DFT results

PBEsol+DMFT run on Rb3RhO4 (I4/mmm), -3% uniaxial strain along [100], other dimensions held finished: maximum equal-time d-shell moment = 1.501 Bohr magnetons